First-principles data

Formula & Symmetry & System & Functional & Result \\
\hline
In8 S3 Se3 Te2 & #8 & 2D form, 1-layer-thick film & HSE06+D3(BJ) & calculated electronic band gap 1.98 eV \\
Ge3SeTe2 & P3m1 & (11-20) surface, 6.1 Å film & DFT (PBEsol) & IP 4.77 eV \\